formula & case & theory & a-axis lattice constant [Å] & average of the 8 shortest interatomic distances from the doping site [Å] & per-atom volume change ΔV/V$_0$ [%] \\
\hline
CsCl-type NiAl & chromium dopant on a nickel site (Cr$_\text{Ni}$), 12.5% Cr doping & PBEsol & 2.874 & 2.498 & 1.170 \\